DFT results

crystal; space group; system; method; remark; result
decomposition of surface-bound SiICH3 to surface-bound SiCH3 and iodine adatom on Mo(110); -; -; harmonic transition-state theory on r2SCAN+rVV10//rev-vdW-DF2; "the same calculation in rev-vdW-DF2 missed its lab check on barriers; no saddle, as the path falls straight to the products; a reactant or product has no intact minimum"; 300 °C reverse rate constant per site at unit coverages, log10(k/s⁻¹) -9.8
Zn4SeS3; #215; substitutional Pd impurity at the Zn site, ordered alloy; r²SCAN; -; "closest palladium–sulfur distance, charge state 0 2.39 angstrom; off-center displacement of Pd (charge state 0) 0.26 angstrom; closest palladium–sulfur distance, charge state -1 2.35 angstrom; off-center displacement of Pd (charge state -1) 0.40 angstrom; closest palladium–sulfur distance, charge state -2 2.39 angstrom; off-center displacement of Pd (charge state -2) 0.86 angstrom"
aqueous cleavage of the Si-O bond of Si(CH=CH2)(CH3)2-OSiH3 (a cluster model of a silylated oxide or low-k film) by water (helped by H3PO4); -; associative pathway, 3 additional explicit waters, etchant concentration 1 mol/L; ωB97M-V/C-PCM//B3LYP-D4; "this method missed its lab check; the change with temperature is unreliable"; "log10 of the reaction rate per bond in 1/s from the Eyring equation at 80 °C with 1 M etchant -6.1; log10 of the reaction rate per bond in 1/s from the Eyring equation at 160 °C with 1 M etchant -4.5"
reaction Co(tmeda)Cl2* → Co(CH3N(CH2)CH2CH2N(CH3)CH3)Cl2* + H* on Si-terminated CoSi2(111) precovered with 2.7 N(CH3)2 per nm²; -; 1.49 nm² cell, tmeda: tetramethylethylenediamine; optB88-vdW//rev-vdW-DF2; "the same calculation in rev-vdW-DF2 missed its lab check on clean surfaces' barriers; the clean surface was searched harder than the layer; it binds differently on the clean surface; further bonds break past the saddle"; ΔE_TS relative to the clean surface (gas-phase reference for both) 1.05 eV
vacant O site near the interface of the HfO2/SiO2 stack on the (110) face of Si; -; 0.3 Å into the amorphous SiO2 from interface 2, the first interface of SiO2 with HfO2, at a site bonded to 1 Hf + 1 Si, Fermi level at the VBM of Si, against O2 molecules; HISS; "one site in one model; includes a wider rearrangement of the stack; not converged with the cell's size; not checked against measurements"; formation energy, charge state +2 2.83 eV
Cl on O's site in amorphous In-Zn oxide (In:Zn = 2:1); -; mean over sites, Fermi level at the conduction band minimum, against ½Cl2 and ½O2; HSE06 (relaxed in HSE06); "a learned potential made the glass; not checked against measurements; some sites trap no further electrons"; formation energy of the defect in the +1 charge state 0.91 eV
surface reaction Si3H8(a) → SiH3SiHSiH3(a) + H(a) on the Si termination of TaSi2(10-12) in the presence of 11.8 preadsorbed Si atoms per nm²; -; simulation cell of 1.53 nm² in the surface plane; optB88-vdW//rev-vdW-DF2; the same calculation in rev-vdW-DF2 missed its lab check on clean surfaces' barriers; "activation energy (E_a) relative to the adsorbed reactant state 0.59 eV; reverse activation barrier from the separately adsorbed products 1.75 eV; saddle-point energy with respect to the gaseous reactant -0.18 eV"
the reaction SiHF* → SiH* + F* on Ni/Si-terminated NiSi(010) (axes b < a < c); -; -; r2SCAN+rVV10//rev-vdW-DF2; not checked against measurements; reaction energy relative to isolated adsorbed species, without coadsorbate interactions -0.16 eV
reaction SiF3-OTi(OH)3 + HF2⁻ (aqueous Si–O cleavage, Ti silicate cluster model); -; associative pathway, 3 additional explicit waters, etchant concentration 1 mol/L; LC-ωPBE-D3(BJ)/SMD//B3LYP-D4; "this method missed its lab check; includes the metal's uptake of water; the metal may hold too few waters; forms with a further bridge, which can be much lower, were left out"; "ΔG of the reactant complex vs. separated reactants (25 °C) 3.0 kJ/mol; G(TS1) − G(separated reactants) for Si–F bond formation with H transfer at 25 °C 22.4 kJ/mol; free energy of intermediate 1 (adduct) at 25 °C with respect to the separated reactants -21.1 kJ/mol; Gibbs energy at 25 °C of the second transition state, where the silicon–fluorine bond forms, referenced to infinitely separated reactants 9.2 kJ/mol; ΔG of the second intermediate vs. separated reactants (adduct, 25 °C) -47.1 kJ/mol; TS3 Gibbs energy vs. free reactants (3 H transfers, 25 °C) 9.8 kJ/mol"
the reaction acac* → CH3C(O)CHC(CH2)O* + H* on Rh(100); -; acac: acetylacetonate; optB88-vdW//rev-vdW-DF2; the same calculation in rev-vdW-DF2 missed its lab check; activation energy (E_a) relative to the adsorbed reactant state 0.39 eV
non-crystalline Ga-Zn oxide of metal composition Ga:Zn = 2:1; -; O atom (bonded to 2 Ga and 1 Zn at 1.83 to 1.96 Å), melt-quench model no. 6, without defects; r²SCAN; "such values missed their lab check; a learned potential made the glass"; "¹⁷O QCC (C_Q) 5.27 MHz; quadrupolar asymmetry 0.76"
beta-Si3N4; -; substitutional Cd impurity at the Si site, charge -1, spin 1/2, about Cs symmetry, nucleus: Si with 4 N at 1.73 to 1.74 Å, 3.3 Å from the atom with the most spin, mean of 2 alike; DD-PBE0 on HSE06 geometries; -; N↑ − N↓ in the atom's Voronoi cell -0.001 electrons